crystal & case & functional & remark & defect level (+2/0) above E$_{V}$ of a-In$_{2}$O$_{3}$ [eV] \\
\hline
interstitial O near the interface of amorphous HfO2 on amorphous In2O3 & 6.8 Å into the amorphous In2O3 from interface 1, bonded to 1 In + 2 O at charge +2, bonded to 4 In at charge -2 & HISS & one site in one model; the defect moves or rebonds away from this site; its depth differs with its charge; the same calculation in HSE06 missed its lab check & 1.91 \\